Computed values

C38H30N2O2 (P-1, #2) by r2SCAN+rVV10 → energy separation between the two highest valence bands 0.00 eV
Cs3RbTl2H6 (P-3m1) by r2SCAN+rVV10 → energy separation between the two highest valence bands 1.23 eV
ordered LiGa0.5Al0.5O2 (Pmn21, #31) by DFT (r2SCAN) → energy separation between the two highest valence bands 0.03 eV
K4P21I (Cmcm, #63) by r2SCAN+rVV10 → energy separation between the two highest valence bands 0.03 eV
AuK5Br4 (C2/m, #12) by r2SCAN+rVV10 → energy separation between the two highest valence bands 0.86 eV
Cs2Sb2O5 (P1) by DFT (r2SCAN) → energy separation between the two highest valence bands 0.32 eV
CuZnO5As (Pnnm, #58) by DFT (r2SCAN) → energy separation between the two highest valence bands 0.06 eV
AuSbSe2 (R-3m) by r2SCAN+rVV10 → energy separation between the two highest valence bands 1.19 eV